Computed values

Compound & Symmetry & System & Functional & Remark & Result \\
\hline
gaseous YCl2(NHtBu) & - & name: (tert-butylamido)dichloroyttrium & binary-encounter-Bethe (BEB) theory on G0W0 levels//ωB97X-D3(BJ) & not checked against measurements & maximum total electron ionization cross section σ_max 25.6 Å²; electron ionization (EI) cross-section peak energy 70 eV \\
V_O with 2 added H near the a-HfO2/a-SiO2 interface & - & 1.2 angstroms inside the HfO2 (amorphous) from interface 1 & TASK & one site in one model; a metastable level in HSE06; the passivant doesn't stay bonded at the defect; the same calculation in HSE06 missed its lab check & thermodynamic charge-state transition energy (+4/+3) measured from the valence band top of amorphous HfO2 3.84 eV; thermodynamic charge-state transition energy (+3/+2) measured from the valence band top of amorphous HfO2 0.79 eV \\
gas-phase dissociative electron attachment e⁻ + AsMe2Ph → AsMe2 + Ph⁻ & - & - & CCSD(T)//ωB97X-D3(BJ) & not checked against measurements & thermodynamic energy threshold E_thr at 0 K 2.15 eV \\
substitutional hydrogen on an oxygen site, H_O, in amorphous indium tin zinc oxide (In:Sn:Zn = 4:1:1) & - & - & HISS & a learned potential made the glass; not checked against measurements; some of its traps are shallow in r2SCAN, and may ionise in a larger cell; leaves out sites that trap nothing; at some sites another trap is over 1 eV lower & spread (1σ) of the +1/-1 defect transition level over sites 0.35 eV; spread (1σ) of the +1/-1 defect transition level over sites, once any downhill hop has occurred in each charge state 0.30 eV \\
isolated slab with 6 metal-atom layers built from bulk P21/c Hf0.5Zr0.5O2 in the (001) orientation & - & Hf and Zr in alternate planes, 2×1 cell, bare, doped with 2 N for O and 1 O vacancy per 53 Å² cell, dopants in the middle layers & r2SCAN+rVV10 & not checked against measurements; the doped film is only metastable & dopant solution energy referenced to NH3 (taken up) and H2O (released) 3.287 eV per N \\
C54-TiSi2(111) surface step Si3H8(a) → SiH3SiH2SiH2(a) + H(a) (Si-terminated, 4.4 CH3CH(CH3)O/nm² preadsorbed) & - & in-plane cell area 1.36 nm² & rev-vdW-DF2 & this method missed its lab check on clean surfaces' barriers; the surface itself rearranges; the layer rearranges into a higher form than its reference, and a lower one may exist; the layer has a lower arrangement that the search missed; the saddle has no imaginary mode on a rigid slab; counts from the reactant's rearranged layer; the top may be too high, as its layer is in a higher form than the reactant's; the search may have missed a lower arrangement of the layer; the barrier may be too low, as DFT didn't follow the whole path & activation energy of the reverse reaction from the separately adsorbed products 1.68 eV \\
gaseous Ni(PF3)2 & - & name: bis(trifluorophosphine)nickel & binary-encounter-Bethe (BEB) theory on Hartree-Fock orbitals with an ωB97M-V threshold & not checked against measurements; its ionization threshold is unsure & Maxwellian electron-impact ionization rate coefficient at Te = 2 eV 2.8e-16 m³/s; Maxwellian electron-impact ionization rate coefficient at Te = 3 eV 1.8e-15 m³/s; Maxwellian electron-impact ionization rate coefficient at Te = 5 eV 1.1e-14 m³/s \\
gaseous Ru(allyl)Br(CO) & - & name: (allyl)bromo(carbonyl)ruthenium & G0W0@ωB97X-D3(BJ)//ωB97X-D3(BJ) & not checked against measurements & vertical ionization energy from occupied level 7 (counted from the HOMO, degenerate levels as one) 12.5 eV; vertical ionization energy from occupied level 8 (counted from the HOMO, degenerate levels as one) 14.3 eV; vertical ionization energy from occupied level 9 (counted from the HOMO, degenerate levels as one) 14.6 eV; vertical ionization energy from occupied level 10 (counted from the HOMO, degenerate levels as one) 15.6 eV; vertical ionization energy from occupied level 11 (counted from the HOMO, degenerate levels as one) 15.7 eV; vertical ionization energy from occupied level 12 (counted from the HOMO, degenerate levels as one) 15.8 eV \\
(101) surface of α-cristobalite SiO2 with a single-silanol density of 4.9 nm⁻² & - & C atom (in C2H3Cl2HfO2; bonded to 2 O and C) of the adsorbed product of the step O-HfCl3* + AcOH → O-HfCl2(OAc)* + HCl (earlier: HfCl4 binds at O-H and loses Cl as HCl), at a coverage of 0.61/nm² & HSE06 ΔSCF on r2SCAN+rVV10 geometries & not checked against measurements; the product may have lower forms; less sure, as electrons probably drifted into a level that the hole pulls down & C 1s core-level shift with respect to C bound to 2 O and another C in gaseous AcOH -0.18 eV \\
beta-Ga2O3 & - & carbon interstitial (C(i)), charge +1, spin 1/2, about C1 symmetry, nucleus: Ga with 6 O at 1.91 to 2.10 Å, 2.76 Å from the atom with the most spin & PBEsol on HSE06 geometries & this charge is never the stable one; the isotropic part lacks core polarization & isotropic hf interaction constant a of ⁶⁹Ga 141 MHz; axial hyperfine coupling constant b of ⁶⁹Ga (with A∥ = a + 2b) 2.68 MHz \\
4H-SiC & No. 186 & defect pair of nitrogen substituting for carbon and oxygen substituting for carbon (NC–OC), 4H polytype, charge -1, on the C site with 4 Si at 1.89 Å and the C site with 4 Si at 1.88 to 1.90 Å, atom: O with 2 Si at 1.64 to 1.66 Å, part of the defect & DFT-r2SCAN & - & O Bader charge q (ground state) -1.67 e \\
one Co adatom on strained Ta(110) (εxx = εyy = +1.5%) & - & - & transition-state theory on RPBE with r2SCAN+rVV10's prefactor & not checked against measurements; functionals disagree on its spin & hopping rate per path in the easiest direction at 25 °C 2800 s⁻¹; hopping rate per path in the easiest direction at 100 °C 180000 s⁻¹; hopping rate per path in the easiest direction at 250 °C 2e+07 s⁻¹; hopping rate per path in the easiest direction at 400 °C 2.7e+08 s⁻¹ \\
CoSi2(111) with an Si-Co-Si surface trilayer, originally bare, with an adsorbed S density of 3.6 atoms nm⁻² & - & reaction S(g) → S(surface), surface area of 1.10 nm² per cell & RPBE//r2SCAN+rVV10 & not checked against measurements; a rebuilt layer, which a real surface needn't reach & mean ΔE_rxn from zero up to this coverage -3.88 eV \\
reaction of OH⁻ with the SiGe oxide model cluster Ge(OH)F2-OSiH3 in water that breaks the Ge–O bond & - & extra explicit waters: 3, etchant: 1 M, mechanism: associative, path: alternative to the lowest found & PBE0-D3(BJ)/SMD//B3LYP-D4 & this method missed its lab check & maximum Gibbs energy rise from the reactants or any minimum to a later transition state at 25 °C 54.2 kJ mol⁻¹ \\
bare Al(111) & - & N atom (bonded to 2 C and Hf, and to Al of the surface; one of 2 alike) of intact adsorbed Hf(NEtMe)4, coverage 0.69 per nm² & r2SCAN ΔSCF on r2SCAN+rVV10 geometries & not checked against measurements & core-level N 1s binding-energy shift (relative to N bonded to 2 C and Hf in gaseous Hf(NEtMe)4, after adding the adsorbate-free surface's work function) 0.02 eV; initial-state part of the N 1s shift (relative to N bonded to 2 C and Hf in gaseous Hf(NEtMe)4, after adding the adsorbate-free surface's work function) 1.89 eV; final-state (screening) part of the N 1s shift (relative to N bonded to 2 C and Hf in gaseous Hf(NEtMe)4, after adding the adsorbate-free surface's work function) -1.87 eV \\
beta-Si3N4 & P63/m & C on N's site next to Mg on Si's site, in its lowest form at each charge & DFT-HSE06 & not checked against measurements & lowest principal value of the force dipole tensor at defect charge q = -1, Fermi level at the top of the valence band (positive when it dilates the crystal) 4.2 eV; middle of the three eigenvalues of the elastic dipole P, charge state q = -1, Fermi level pinned at the VBM, P > 0 for expansion 17.3 eV; P1 in the -1 charge state for EF = Ev (elastic dipole principal values ordered P1 ≥ P2 ≥ P3, positive for dilatation of the crystal) 23.5 eV \\
As DB [one Al, one Ga, one In back-bonded] near the Al$_2$O$_3$/As-terminated In$_{0.5}$Ga$_{0.5}$As(001) interface & - & 1.1 Å into the In0.5Ga0.5As from interface 1, the upper As-terminated (001) face of In0.5Ga0.5As against Al2O3, total charge 0, reaction: among the atoms of As-H + HF, a step that breaks As-H, Al-O and F-H and forms As-As, O-Al, O-Al, Al-O, Al-O and H-H & r2SCAN + harmonic transition-state theory & one path at one site in one model; a more direct path may be much lower; an end point may not be fully relaxed; may include a change elsewhere in the stack; only H's modes are counted, with one too many at the saddle; no tunnelling; not checked against measurements & kinetic isotope effect on the reverse rate constant, kH/kD, at 125 °C 2.0; kinetic isotope effect on the reverse rate constant, kH/kD, at 400 °C 1.6 \\
•Ge≡Ge3 defect near the GeO2/Ge(111) interface & - & 1.0 Å into the Ge from interface 1, total charge 0, reaction: Ge• + H2 → Ge-H + H & r2SCAN+rVV10 & one path at one site in one model; the released atom ends up bonded, not free; may include a change elsewhere in the stack; the reactants have a lower arrangement; not checked against measurements & energy of the initial state with respect to the neutral dangling bond plus free H2 0.34 eV \\
fluorinated anatase TiO2(101), with 5.2 terminal F and 5.2 bridging F per nm², after replacing 5.2 O per nm² by 2 F each & - & removal of one surface atom as TiF4(g), 1.16 nm² cell & RPBE//r2SCAN+rVV10 & not checked against measurements; a rebuilt layer, which a real surface needn't reach; an upper bound & removal energy at the easiest site found, with any ligands taken from the surface 1.35 eV \\
Mo(110) with no preadsorbed species & - & band of the antisymmetric C-H stretch of CH3 bonded to N (2 modes per cell) at the reacting site before the step NMe2* → MeN=CH2* + H* (earlier: NMe2 is adsorbed alone), in-plane cell area of 1.1 nm² & r2SCAN+rVV10 & - & average interatomic distance in the bonds that stretch 1.098 angstrom; Cartesian spring constant between the bonded atoms along the internuclear axis 28.4 eV/Å² \\
m-HfO2 & - & defect pair of fluorine substituting for oxygen and lutetium substituting for hafnium (FO–LuHf), O site surrounded by 3 Hf atoms averaging 2.08 Å away, m_tot(q = +1) = 1 μB, m_tot(q = 0) = 0 μB & DD-r2SCAN & the host also self-traps holes; from an extrapolated curve; such barriers missed their lab check, and real ones can be far lower & classical thermal barrier for hole capture from the 1D configuration-coordinate model, starting charge state 0 0.06 eV; Eb (Marcus), hole capture, q = 0 0.07 eV \\
cyclo[C(CHCH3)CHCHCHCH] on N-covered Ir(111), θ(N) = 3.9 nm⁻² & - & in-plane cell area 1.03 nm² & rev-vdW-DF2 & this method missed its lab check on clean surfaces & adsorption energy E_ads (negative = bound) -3.12 eV; ΔE_ads relative to the clean surface (positive = weaker adsorption) 0.56 eV \\
amorphous InGaZnO_x (In/Ga/Zn molar ratio 1/1/4) & - & O atom (of a hydroxyl; neighbours Zn at 2.03 Å (which has 4 O), Zn at 2.04 Å (4 O), Zn at 2.14 Å (4 O); H at 0.985 Å; 0.98 Å from the defect) at interstitial H (charge -1; as a hydroxyl; nearest metals Zn at 2.5 Å, Zn at 2.5 Å, Zn at 2.5 Å, Zn at 2.8 Å and Ga at 3.2 Å) & r2SCAN ΔSCF & a learned potential made the glass; it may ionize in a larger cell; metals trap two of the electrons, and in HSE06 such forms are almost never as stable as charge +1; without the cell's charged background, about 0.2 eV higher per unit of positive charge & core-electron binding energy shift ΔCEBE of O 1s from the O mean in the defect-free film 1.59 eV \\
substitutional platinum on an tantalum site in a-Ir45Ta55 & - & mean across local environments, one per site & RPBE on r2SCAN geometries & not checked against measurements; a learned potential made the glass; only 2 sites gave a value & energy of substitution with Pt and Ta chemical potentials taken from the bulk elements -0.44 eV \\
wurtzite AlN & No. 186 & manganese substituting for aluminum (MnAl), M_tot = 3 μ_B at q = +1, M_tot = 4 μ_B at q = 0 & HISS & from an extrapolated curve; such barriers missed their lab check, and real ones can be far lower & classical thermal barrier for hole capture from the 1D configuration-coordinate model, starting charge state 0 0.18 eV \\
reaction Al(CH3CH(CH2)CH3)3(g) + 1/3 [CuCl]3(g) → Cu(s) + Al(CH3CH(CH2)CH3)2Cl(g) + CH3C(CH2)CH3(g) + 1/2 H2(g) & - & - & rev-vdW-DF2 & this method missed its lab check, putting depositions too far uphill & reaction energy without zero-point or thermal corrections -0.74 eV; free energy of reaction, ΔGr, at 200 °C and a partial pressure of 1 bar for each gas -1.71 eV; free energy of reaction, ΔGr, at 300 °C and a partial pressure of 1 bar for each gas -1.88 eV; free energy of reaction, ΔGr, at 400 °C and a partial pressure of 1 bar for each gas -2.06 eV \\
TaC & No. 225 & iridium substituting for carbon (IrC) & DFT-r2SCAN & - & Bader charge on Ir -1.56 e; local magnetic moment on Ir 0 μ_B; Ω_rel 15.0 Å^3; nearest Ir–Ta separation 2.45 angstrom; nearest Ir–C separation 3.19 angstrom \\
diamond cubic Si & No. 227 & defect pair of zinc at a substitutional site and the nickel interstitial (Zn(Si)–Ni(i)), charge -1, spin 1/2, about Cs symmetry, nucleus: Ni with 5 Si at 2.30 to 2.34 Å and 1 Zn at 2.38 Å, part of the defect and with the most spin & PBEsol on HSE06 geometries & transition-metal guests' couplings missed their lab check; the orbital term is left out, and may be large & b(⁶¹Ni) (A∥ = a_iso + 2b) 14.5 MHz \\
TiRu & No. 221 & Au impurity, chemical potentials bounded by the elemental phases or spontaneous vacancy formation, competing compounds not considered & optB86b-vdW on r2SCAN geometries & the same calculation in r2SCAN missed its lab check; this route is in doubt & Q (V_Ru mechanism, equilibrium, Ru-rich, from the most stable site) 7.29 eV; equilibrium activation energy Q for diffusion via Ru vacancies in the Ti-rich limit, measured from its lowest-energy site 4.81 eV \\
Ni(CH2CHCH2)Cp adsorbed on Ni/Si-terminated NiSi(010) (axes b < a < c) & - & - & optB88-vdW//rev-vdW-DF2 & the same calculation in rev-vdW-DF2 missed its lab check & formation energy against Ni(CH2CHCH2)Cp(g) -2.57 eV \\
amorphous Al2O3 on the (-201) surface of β-Ga2O3 & - & O vacancy (charge 0; 6.0 Å into the β-Ga2O3 from the interface; nearest its centre are Ga at 1.5 Å, Ga at 2.0 Å and Ga at 2.1 Å) in a stack & PBEsol on HSE06 geometries & atoms' shifts narrowly missed their lab check; one small model of the interface; the glass has partly ordered & initial-state O 1s CLS due to the defect, average of 2 atoms at r = 2.9 Å from the defect center, the 3rd highest of 3 sets at that distance -0.28 eV; ground-state (initial-state) O 1s binding-energy shift due to the defect, averaged over 3 atoms 2.9 Å from the defect's centre, 2nd highest in value of the 3 sorts at that distance 0.15 eV; defect-induced initial-state O 1s binding-energy shift for one atom 2.9 Å from the defect center (highest value among 3 site types at that distance) 0.19 eV; defect-induced chemical shift of the oxygen 1s binding energy (initial state, one atom, lower-valued of 2 environments at 3.1 Å from the defect centre) -0.34 eV; defect-induced initial-state O 1s binding-energy shift averaged over 2 atoms 3.1 Å from the defect center (higher-valued of 2 site types at that distance) 0.12 eV; defect-induced initial-state Ga 2p core-level shift for one atom 3.4 Å from the defect center 0.11 eV \\
amorphous InGaZnO_x (In/Ga/Zn molar ratio 1/4/1) & - & Zn atom (bonded to 5 O; 2.56 Å from the defect) at an O vacancy holding two H (charge +2; as one H on metal and a hydroxyl; the missing O was bonded to 3 Ga and 1 Zn; nearest metals Ga at 1.8 Å, Ga at 2.0 Å, Ga at 2.4 Å, Zn at 2.7 Å and Ga at 3.5 Å) & DFT-r2SCAN & not checked against measurements; a learned potential made the glass; without the cell's charged background, about 0.2 eV higher per unit of positive charge; with the core hole its sign may differ & initial-state contribution to the Zn 1s binding energy shift from the average over Zn atoms in the defect-free film -0.09 eV; initial-state Zn 1s core-level shift (CLS) from the same atom's binding energy in the pristine structure 0.32 eV \\